DFT results

## amorphous In-Ga oxide (In:Ga = 1:5), Ga atom (with a share of the trapped electrons; neighbours O at 1.81, 1.88 and 1.89 Å; nearest metal In at 2.58 Å; 2.74 Å from the defect) at interstitial H (charge -1; as a hydroxyl; nearest metals Ga at 2.6 Å, Ga at 2.6 Å, Ga at 2.7 Å, Ga at 2.8 Å and Ga at 2.8 Å)
LAK ΔSCF on r²SCAN geometries results
remark: not checked against measurements; a learned potential made the glass; metals trap two of the electrons, and in HSE06 such forms are almost never as stable as charge +1; includes a lasting rearrangement of the glass; without the cell's charged background, about 0.2 eV higher per unit of positive charge
core-level Ga 2p binding-energy shift (relative to its element's mean in the defect-free film): -0.63 eV

## β-gallium oxide, substitutional Zn on the Ga site, charge -1, on the Ga site with 6 O at 1.94 to 2.07 Å, atom: Ga with 6 O at 1.90 to 2.10 Å, 3.0 Å from the defect
HSE06 ΔSCF on r²SCAN geometries results
remark: such values missed their lab check, which had only other elements
core-level Ga 2p binding-energy shift (relative to the same site in the perfect crystal): -0.52 eV
core-level Ga 2p binding-energy shift (relative to the mean over Ga's sites in the perfect crystal): -0.57 eV

## amorphous InGaZnO4, Ga atom (neighbours O at 1.88, 1.89, 2.08 and 2.22 Å; H at 1.54 Å; nearest metal Zn at 2.90 Å; 1.54 Å from the defect) at interstitial H (charge -1; as H on metal; nearest metals Ga at 1.5 Å, Zn at 2.3 Å, Ga at 2.5 Å, Ga at 2.9 Å and Zn at 3.0 Å)
r²SCAN ΔSCF results
remark: not checked against measurements; a learned potential made the glass; the structure isn't a minimum in HSE06; usually not the lowest form at this charge; without the cell's charged background, about 0.2 eV higher per unit of positive charge
core-level Ga 2p binding-energy shift (relative to its element's mean in the defect-free film): -0.19 eV

## α-Al2O3 (R-3c), C on O's site next to Ga on Al's site, charge -2, atom: Ga with 1 C at 1.86 Å and 5 O at 1.90 to 2.26 Å, part of the defect
HSE06 ΔSCF on r²SCAN geometries results
remark: such values missed their lab check, which had only other elements
core-level Ga 2p binding-energy shift (relative to Ga on Al's site at charge 0): -1.69 eV

## amorphous In-Ga-Zn-O (In:Ga:Zn = 1:4:1), Ga atom (neighbours O at 1.93, 1.95, 1.98 and 2.02 Å; H at 1.56 Å; nearest metal Ga at 3.01 Å; 1.56 Å from the defect) at interstitial H (charge -1; as H on metal; nearest metals Ga at 1.6 Å, Zn at 2.5 Å, Ga at 2.7 Å, In at 2.9 Å and In at 3.3 Å)
HSE06 ΔSCF on r²SCAN geometries results
remark: not checked against measurements; a learned potential made the glass; usually not the lowest form at this charge; without the cell's charged background, about 0.2 eV higher per unit of positive charge
core-level Ga 2p binding-energy shift (relative to its element's mean in the defect-free film): -0.37 eV

## pseudomorphic Al0.25Ga0.75N on GaN(0001), Ga atom (bonded to 1 H at 1.84 Å and 4 N at 1.98 to 2.04 Å; bonded to the added H; 4.2 Å into the Al0.25Ga0.75N from the interface at the Ga face (0001) of GaN) (the higher in binding energy of 2 such) at interstitial H (charge -1; 4.8 Å into the Al0.25Ga0.75N from the interface at the Ga face (0001) of GaN) in a stack
HSE06 ΔSCF results
remark: atoms' shifts narrowly missed their lab check; one small model of the interface; the alloy is an ordered stand-in
core-level Ga 2p binding-energy shift (relative to the same atom without the defect): -0.70 eV

## amorphous In-Ga-Zn-O (In:Ga:Zn = 2:1:1), Ga atom (with a share of the trapped electrons; neighbours O at 1.84, 1.89 and 1.95 Å; nearest metal Zn at 2.37 Å; 2.61 Å from the defect) at an O vacancy holding one H (charge -1; as H on metal; the missing O was bonded to 3 In and 1 Ga; nearest metals In at 1.8 Å, In at 2.4 Å, Ga at 2.6 Å, In at 3.5 Å and In at 3.6 Å)
HSE06 ΔSCF on r²SCAN geometries results
remark: not checked against measurements; a learned potential made the glass; it may ionize in a larger cell; metals trap two of the electrons, and in HSE06 such forms are almost never as stable as charge +1; includes a lasting rearrangement of the glass; without the cell's charged background, about 0.2 eV higher per unit of positive charge
core-level Ga 2p binding-energy shift (relative to its element's mean in the defect-free film): -1.17 eV

## amorphous In-Ga-Zn-O (In:Ga:Zn = 1:1:4), Ga atom (neighbours O at 1.83, 1.85 and 1.87 Å; H at 1.61 Å; nearest metal Zn at 2.87 Å; 1.61 Å from the defect) at an O vacancy holding two H (charge 0; as two H on metals; the missing O was bonded to 2 Ga and 1 Zn; nearest metals Zn at 1.9 Å, Ga at 1.9 Å, Ga at 2.1 Å, Ga at 3.0 Å and Ga at 3.1 Å)
LAK ΔSCF on r²SCAN geometries results
remark: not checked against measurements; a learned potential made the glass; includes a lasting rearrangement of the glass
core-level Ga 2p binding-energy shift (relative to its element's mean in the defect-free film): 0.10 eV